First-principles data

We ran DD-PBE0 on HSE06 geometries on a nearest-neighbor B_Ga–B_Ga pair in wurtzite GaN in P6_3mc (charge +1, spin 1/2, about C1 symmetry, nucleus: Ga with 4 N at 1.93 to 2.00 Å, 2.0 Å from the atom with the most spin) and found that its quadrupole coupling eQVzz/h of ⁶⁹Ga is 18.7 MHz and its net spin on the atom (in its Voronoi cell) is -0.005 electrons.